Computed values

Compound  Space group  Method  Remark  Result
TbTaC2  R-3m  DFT (r2SCAN)  4f moments left out  magnetization M 0.00 μ_B/atom
Co10AlB3  Fm-3m, no. 225  DFT (r2SCAN)  -  G 82 GPa; Young's modulus E 220 GPa
NbOF3  Imm2  r²SCAN+rVV10  -  magnetization M 0.00 μ_B/atom
ordered Mg0.75Hg0.25BeTe2  P-4, no. 81  r²SCAN+rVV10  -  magnetization M 0.00 μ_B/atom
Na3SbO  P-1  DFT (r2SCAN)  -  magnetization M 0.00 μ_B/atom
KZr2N3  I4/mmm  r²SCANh  -  magnetization M 0.00 μ_B/atom
α-selenium dioxide  -  r²SCAN+rVV10  -  electron Fröhlich coupling constant α 1.83; large electron polaron binding energy 123.2 meV; electron large-polaron effective mass 1.026 mₑ; Fröhlich α_h 2.75; E_b of the large hole polaron 187.8 meV; effective mass of the large hole polaron 2.882 mₑ
PdGe2Te2I2Br2  P-3m1, no. 164  hybrid DFT (HSE06)  -  calculated E_g^dir 0.63 eV; calculated band gap in the presence of spin-orbit coupling 0.31 eV